First-principles data

Task: estimate the PET-MAD-S 1.6 (machine-learned potential) result for HgCdSSe in #160.
Answer: bulk modulus B 51 GPa

Q: What does GGA-PBEsol give for Cu4Sn in I4/m?
A: The average volume per atom is 13.3 Å3/atom.